DFT results

compound & system & method & remark & result \\
\hline
iodine-doped 2H-WS$_{2}$ (P63/mmc) at a doping concentration of 2.3×10²¹ cm⁻³ (6.25% of S sites) & layered bulk crystal, periodic neutral dopants, pristine r2SCAN+rVV10 cell, no SOC & r2SCAN on r2SCAN+rVV10 geometries & not checked against measurements & valence-band shift ΔE$_{v}$ relative to the undoped crystal, aligned at the host cores -0.009 eV; VBM spectral weight 94 %; percentage contribution of iodine to the valence band maximum (VBM) 0.4 %; ΔE$_{C}$ on doping (host-core aligned) -0.270 eV; CBM spectral weight 82 %; projection of the CBM state onto I 6.0 % \\
BAs (F-43m) at 3.12% Mg occupancy of the B site (1.1×10²¹ Mg atoms per cm³) & periodic dopants in the neutral charge state, lattice vectors of the r2SCAN-relaxed undoped host, spin-orbit effects omitted & TASK on r2SCAN geometries & not checked against measurements & valence-band shift ΔE$_{v}$ relative to the undoped crystal, aligned at the host cores 0.243 eV; VBM spectral weight 83 %; percentage contribution of magnesium to the valence band maximum (VBM) 1.5 %; ΔE$_{C}$ on doping (host-core aligned) 0.079 eV; CBM spectral weight 94 %; projection of the CBM state onto Mg 0.5 % \\
cubic SrTiO$_{3}$ (Pm-3m) doped with F on 2.08% of the O sites (1.0×10²¹ cm⁻³) & periodic dopants in the neutral charge state, lattice vectors of the r2SCAN-relaxed undoped host, spin-orbit effects omitted & HSE06 on r2SCAN geometries & not checked against measurements; forms that distort the whole host were lower & valence-band shift ΔE$_{v}$ relative to the undoped crystal, aligned at the host cores -0.064 eV; VBM spectral weight 97 %; percentage contribution of fluorine to the valence band maximum (VBM) 0.1 %; ΔE$_{C}$ on doping (host-core aligned) 0.045 eV; CBM spectral weight 99 %; projection of the CBM state onto F 0.0 % \\
Zn$_{2}$SnO$_{4}$ (P$_{4122}$) with a 3.12% W fraction on the Zn sublattice (7.7×10²⁰ cm⁻³) & ordered array of neutral impurities, 6 nearest-neighbor O, pure host's r2SCAN lattice, local symmetry 2, spin-orbit coupling neglected & LAK on r2SCAN geometries & not checked against measurements & valence-band shift ΔE$_{v}$ relative to the undoped crystal, aligned at the host cores -0.024 eV; VBM spectral weight 89 %; percentage contribution of tungsten to the valence band maximum (VBM) 0.1 %; valence band edge spin splitting (minority minus majority) 0.006 eV; ΔE$_{C}$ on doping (host-core aligned) 0.019 eV; CBM spectral weight 51 % \\
Cl-doped γ-InSe (space group R3m), 6.25% Cl on the Se sublattice, 1.1×10²¹ cm⁻³ & bulk layered crystal, neutral dopants (q = 0) in a periodic array, site coordinated by 3 In in the higher-z half of its layer, cell vectors fixed at the undoped r2SCAN+rVV10 lattice, no spin-orbit interaction & HSE06 on r2SCAN+rVV10 geometries & not checked against measurements & valence-band shift ΔE$_{v}$ relative to the undoped crystal, aligned at the host cores -0.137 eV; VBM spectral weight 93 %; percentage contribution of chlorine to the valence band maximum (VBM) 2.6 % \\
AlAs (space group F-43m) doped with 3.4×10²⁰ cm⁻³ Se occupying 1.56% of the As sublattice & periodic dopants in the neutral charge state, lattice vectors of the r2SCAN-relaxed undoped host, spin-orbit effects omitted & HSE06 on r2SCAN geometries & not checked against measurements & valence-band shift ΔE$_{v}$ relative to the undoped crystal, aligned at the host cores -0.023 eV; VBM spectral weight 98 %; percentage contribution of selenium to the valence band maximum (VBM) 0.4 %; ΔE$_{C}$ on doping (host-core aligned) -0.044 eV; CBM spectral weight 99 %; projection of the CBM state onto Se 1.7 % \\
2H-MoS$_{2}$ (P63/mmc) substitutionally doped with arsenic to 5.8×10²⁰ cm⁻³ (1.56% of the sulfur sites) & layered bulk crystal, periodic neutral dopants, pristine r2SCAN+rVV10 cell, no SOC & TASK on r2SCAN+rVV10 geometries & not checked against measurements & valence-band shift ΔE$_{v}$ relative to the undoped crystal, aligned at the host cores 0.063 eV; VBM spectral weight 97 %; percentage contribution of arsenic to the valence band maximum (VBM) 1.5 %; ΔE$_{C}$ on doping (host-core aligned) 0.010 eV; CBM spectral weight 97 %; projection of the CBM state onto As 0.2 % \\
anatase TiO2 (I41/amd) with Hf on 1.56% of the Ti sites (4.6×10²⁰ cm⁻³) & periodic array of neutral dopants, at the undoped r2SCAN lattice, no spin-orbit coupling & LAK on r2SCAN geometries & not checked against measurements & valence-band shift ΔE$_{v}$ relative to the undoped crystal, aligned at the host cores -0.005 eV; VBM spectral weight 100 %; percentage contribution of hafnium to the valence band maximum (VBM) 0.1 %; ΔE$_{C}$ on doping (host-core aligned) 0.013 eV; CBM spectral weight 99 %; projection of the CBM state onto Hf 0.2 % \\
α-phase Ga$_{2}$O$_{3}$ (space group R-3c) with 3.12% of the Ga atoms replaced by Nb (1.3×10²¹ cm⁻³) & periodic dopants in the neutral charge state, lattice vectors of the r2SCAN-relaxed undoped host, spin-orbit effects omitted & LAK on r2SCAN geometries & not checked against measurements & valence-band shift ΔE$_{v}$ relative to the undoped crystal, aligned at the host cores -0.036 eV; VBM spectral weight 97 %; percentage contribution of niobium to the valence band maximum (VBM) 0.1 %; valence band edge spin splitting (minority minus majority) 0.006 eV; ΔE$_{C}$ on doping (host-core aligned) 0.103 eV; CBM spectral weight 96 % \\
antimony-doped diamond (Fd-3m, 0.781% of C sites substituted, 1.4×10²¹ cm⁻³) & periodic dopants in the neutral charge state, lattice vectors of the r2SCAN-relaxed undoped host, spin-orbit effects omitted & r2SCAN meta-GGA & not checked against measurements & valence-band shift ΔE$_{v}$ relative to the undoped crystal, aligned at the host cores 0.068 eV; VBM spectral weight 93 %; percentage contribution of antimony to the valence band maximum (VBM) 4.4 %; ΔE$_{C}$ on doping (host-core aligned) -0.114 eV; CBM spectral weight 96 %; projection of the CBM state onto Sb 7.4 % \\
GaN (P63mc) with Sn on 2.78% of the N sites (1.2×10²¹ cm⁻³) & periodic array of neutral dopants, at the undoped r2SCAN lattice, no spin-orbit coupling & r2SCAN meta-GGA & not checked against measurements & valence-band shift ΔE$_{v}$ relative to the undoped crystal, aligned at the host cores -0.113 eV; VBM spectral weight 80 %; percentage contribution of tin to the valence band maximum (VBM) 0.7 %; valence band edge spin splitting (minority minus majority) 0.012 eV; ΔE$_{C}$ on doping (host-core aligned) 0.074 eV; CBM spectral weight 91 % \\
CdTe (space group F-43m) doped with 2.3×10²⁰ cm⁻³ Al occupying 1.56% of the Cd sublattice & ordered neutral dopants, r2SCAN+rVV10 lattice parameters of the pristine host, spin-orbit coupling neglected & TASK on r2SCAN geometries & not checked against measurements & valence-band shift ΔE$_{v}$ relative to the undoped crystal, aligned at the host cores -0.024 eV; VBM spectral weight 97 %; percentage contribution of aluminum to the valence band maximum (VBM) 0.0 %; ΔE$_{C}$ on doping (host-core aligned) -0.052 eV; CBM spectral weight 99 %; projection of the CBM state onto Al 1.1 % \\
AlP (space group F-43m) doped with 3.8×10²⁰ cm⁻³ C occupying 1.56% of the P sublattice & periodic dopants in the neutral charge state, lattice vectors of the r2SCAN-relaxed undoped host, spin-orbit effects omitted & TASK on r2SCAN geometries & not checked against measurements & valence-band shift ΔE$_{v}$ relative to the undoped crystal, aligned at the host cores 0.047 eV; VBM spectral weight 99 %; percentage contribution of carbon to the valence band maximum (VBM) 1.6 %; ΔE$_{C}$ on doping (host-core aligned) 0.035 eV; CBM spectral weight 100 %; projection of the CBM state onto C 0.3 % \\
Se-substituted InN (P63mc, N-site dopant fraction 1.39%, dopant density 4.5×10²⁰ cm⁻³) & periodic dopants in the neutral charge state, lattice vectors of the r2SCAN-relaxed undoped host, spin-orbit effects omitted & r2SCAN meta-GGA & not checked against measurements & valence-band shift ΔE$_{v}$ relative to the undoped crystal, aligned at the host cores -0.019 eV; VBM spectral weight 99 %; percentage contribution of selenium to the valence band maximum (VBM) 0.4 % \\
2H-MoTe$_{2}$ (P63/mmc) substitutionally doped with bromine to 2.6×10²⁰ cm⁻³ (1% of the tellurium sites) & bulk vdW solid, neutral dopant array, undoped-host lattice parameters from r2SCAN+rVV10, site point group m, SOC off & r2SCAN on r2SCAN+rVV10 geometries & not checked against measurements; another form is close in energy, and other methods may prefer it & valence-band shift ΔE$_{v}$ relative to the undoped crystal, aligned at the host cores -0.008 eV; VBM spectral weight 99 %; percentage contribution of bromine to the valence band maximum (VBM) 0.1 %; valence band edge spin splitting (minority minus majority) 0.014 eV; ΔE$_{C}$ on doping (host-core aligned) -0.001 eV; CBM spectral weight 92 % \\
InSb (space group F-43m) doped with 4.5×10²⁰ cm⁻³ Sn occupying 3.12% of the Sb sublattice & ordered neutral dopants, r2SCAN+rVV10 lattice parameters of the pristine host, spin-orbit coupling neglected & LAK on r2SCAN geometries & not checked against measurements & valence-band shift ΔE$_{v}$ relative to the undoped crystal, aligned at the host cores 0.096 eV; VBM spectral weight 95 %; percentage contribution of tin to the valence band maximum (VBM) 4.7 %; ΔE$_{C}$ on doping (host-core aligned) 0.063 eV; CBM spectral weight 98 %; projection of the CBM state onto Sn 1.1 % \\